| Crystal | Symmetry | Case | Method | Remark | Result | experiment |
|---|---|---|---|---|---|---|
| CaHgGeSb2 | P-6m2 | Na substituting for Ca, 1 in 6 | PET-MAD-S 1.6 (machine-learned potential) | - | ΔE_sub 1.11 eV | - |
| monoclinic TiTaSi₄ | C2/m | - | PBEsol | - | N(E) within ~0.4 eV of EF 0.410 states/eV per atom | - |
| monoclinic HfTaSe₄ | C2/m | - | PBE+D3(BJ) | - | lattice parameter a 13.65 Å; b lattice parameter 3.559 Å; unit cell dimension c 6.196 Å; theoretical density 8.345 g/cc; mean NN distance 2.613 Å; β (conventional cell) 116.8 deg | - |
| (110) cubic PtPdSi surface | F4̄3m | 8.1 Å thick layer | PBE | - | N(E) within ~0.2 eV of EF 0.465 states/eV per atom | - |
| Mo | Im-3m | (111) surface, 4.6 Å film | PBE | - | surface energy γ 2.99 J m⁻² | Mo (bcc, Im-3m): mean surface energy = 2.2 J/m² |
| HfN | I4/mmm | neutral N vacancy, under -1% of biaxial strain in the (001) plane, 32-atom cell, Hf-rich | PET-OMat-S (machine-learned potential) | - | E_f -0.25 eV | - |
| NaLiTaNbO6 | R3 | Mn substituting for Li, 1 in 4 | PBEsol | - | lattice parameter a 5.355 Å; unit cell dimension c 13.75 Å; average nearest-neighbor distance at the 6-coordinate dopant site 2.224 Å; ΔV/V (per-atom volumes) 0.354 % | - |
| orthorhombic MgSnGe₄O₆ | Pmm2 | - | HSEsol | - | calculated band gap Eg 0.96 eV | - |
| (110) cubic RbAu surface | Pm3̄m | 14.8 Å thick layer | PBE | - | mean NN distance 3.590 Å; height difference between the highest and lowest nuclei in the film 11.81 Å; minimum nearest-neighbour distance 3.573 Å | - |
| ZrTiSi2 | Pmn21 | (100) surface, 3.7 Å film | PBEsol | - | N(E) within ~0.2 eV of EF 0.737 states/eV per atom | - |
| (100) tetragonal InAl₂Sb₃ surface | I4̄m2 | 8.9 Å thick layer | HSE06 | - | electron affinity χ 3.80 eV | - |
| cubic CaTaO₃ | Pm3̄m | neutral O vacancy, pure-element reservoirs, 40-atom supercell | PBEsol | doubtful | E_f 4.48 eV | - |
| trigonal HfZrTiN₃ | P3m1 | - | SevenNet-0 (machine-learned potential) | - | cell volume per atom 11.2 Å³/atom | - |
| Al5P4As | R3m | - | PET-OMAD-S+D3(BJ) (machine-learned potential) | - | heat of formation -0.48 eV/atom | - |
| trigonal InAs | P3m1 | neutral In vacancy, 36-atom cell, As-rich growth conditions | r²SCAN+D3(BJ) | doubtful: it includes the strain energy of another functional's geometry | E_f 3.23 eV | - |
| (010) monoclinic InGa₂N₃ surface | Cm | 5.0 Å thick layer | HSE06@PBE | - | ionization potential (IP) 5.88 eV | - |
| D023 ZrAl₃ | I4/mmm | neutral Zr antisite on the Al site (site 2 of 3), 32-atom simulation cell | PBEsol | - | N(E) within ~0.4 eV of EF 0.319 states/eV per atom | - |
| trigonal WMo₃S₄Te₄ | P3m1 | Fe-for-Mo substitution (site 1 of 3), substitution level 1/9 | rVV10 | doubtful: the moment doesn't fit the electron count, so bands are partly filled on this k-mesh | total magnetic moment per cell 1.8 μB; largest local magnetic moment (spin contribution) 1.426 μB | - |
| ScSbGa2YN5 | Imm2 | - | PBEsol | - | cell volume per atom 14.4 Å³/atom | - |
| beta-HfNI | - | - | PBE | - | calculated band gap Eg 0.95 eV | - |
| trigonal SnSiC₂ | P3m1 | - | PBE0@PBE | - | calculated maximum bandgap in the neighbourhood of the Fermi energy 2.634 eV; calculated energy separation between the highest filled and lowest empty states 2.634 eV | - |
| monoclinic Mg₉Zn₂CdO₁₂ | C2/m | - | MACE-MPA-0 (machine-learned potential) | - | cell volume per atom 10.1 Å³/atom | - |
| CsK3Hg4Sb4 | P2/m | - | PBEsol+D3 | doubtful: it relaxed to a cell whose proportions differ from the given one's by over 8% | heat of formation -0.38 eV/atom | - |
| Si4Ge3Sn | R3m | neutral Si vacancy (site 3 of 4), 32-atom cell, from the pure elements | PBE | - | E_f 1.09 eV | - |
| trigonal HfZrTiSe₆ | P3m1 | neutral Hf vacancy, 36-atom simulation cell | PBE+D3(BJ) | - | mean outward relaxation of the nearest neighbours around the defect -0.038 Å; largest displacement of a host atom 0.071 Å | - |
| orthorhombic Sn₃SiO₈ | Cmmm | - | PBE | - | calculated band gap Eg 0.97 eV | - |
| orthorhombic BiSbS₃ | Pnma | atomically thin sheet, 1 ML | PBE+D3(BJ) | - | mean NN distance 2.591 Å; thickness between the outermost atoms 6.211 Å; lattice parameter a 3.912 Å; b lattice parameter 9.152 Å | - |
| trigonal TiSeS | P3̄m1 | neutral Se vacancy, pure-element reservoirs, 24-atom supercell | PBE+D3(BJ) | - | E_f 2.90 eV | - |
| monoclinic Cu₂AlInW₄O₁₆ | C2 | - | PBEsol | - | harmonic mean of the directional hole effective masses 2.241 m_e; enthalpy of mixing ΔH_mix from the C2/c end members CuInW₂O₈ and CuAlW₂O₈ 14.11 meV/atom | - |
| cubic In₄AsP₃ | P4̄3m | - | PBE | - | cell volume per atom 27.2 Å³/atom | - |
| ZrSn₂Se₅S | - | atomically thin sheet | rSCAN | doubtful: it includes the strain energy of another functional's geometry | alloy formation energy referenced to the corresponding ZrSn₂S₆ and ZrSn₂Se₆ sheets -10.04 meV/atom | - |
| (112̄0) MgSiO₃ ilmenite surface | - | 4.7 Å thick layer | PBEsol | - | ionization potential (IP) 6.66 eV | - |